First-principles data

Q: What does LDA give for a 2D sheet of TiS2 in P-3m1, trigonal (4-layer-thick film)?
A: The cleavage energy is 0.42 J/m².